{"formula": "the reaction CHCHCHC* → CCHCHC* + H* on Ru(0001)", "xc": "rev-vdW-DF2", "breaking C-H bond distance at the TS [Å]": 1.60, "magnitude of the TS imaginary frequency with the slab atoms held fixed [1/cm]": 815, "net QTAIM charge on the adsorbate in the transition state [e]": -0.97, "ZPVE correction to the forward barrier height [eV]": -0.12}
{"formula": "H-elimination step cyclo[C(CHCH3)CHCHCHCH]* → cyclo[C(CHCH2)CHCHCHCH]* + H* on an Rh(111) slab", "xc": "rev-vdW-DF2", "breaking C-H bond distance at the TS [Å]": 1.34, "magnitude of the TS imaginary frequency with the slab atoms held fixed [1/cm]": 409, "net QTAIM charge on the adsorbate in the transition state [e]": -0.16, "ZPVE correction to the forward barrier height [eV]": -0.13}
{"formula": "decomposition of surface-bound CH3C(CH2)CH3 to surface-bound CH3C(CH2)CH2 and hydrogen adatom on Mo(111)", "xc": "rev-vdW-DF2", "breaking C-H bond distance at the TS [Å]": 1.50, "magnitude of the TS imaginary frequency with the slab atoms held fixed [1/cm]": 912, "net QTAIM charge on the adsorbate in the transition state [e]": -0.88, "ZPVE correction to the forward barrier height [eV]": -0.12}
{"formula": "the reaction cyclo[CCH2CH2CHCHCH2CH2CH]* → cyclo[CCH2CH2CHCCH2CH2CH]* + H* on Ir(111)", "xc": "rev-vdW-DF2", "breaking C-H bond distance at the TS [Å]": 1.40, "magnitude of the TS imaginary frequency with the slab atoms held fixed [1/cm]": 396, "net QTAIM charge on the adsorbate in the transition state [e]": -0.32, "ZPVE correction to the forward barrier height [eV]": -0.15}